Computed values

When ordered AlP0.5As0.5 [R3m, no. 160] is calculated with DFT-PBE, the formation energy is -0.55 eV per atom.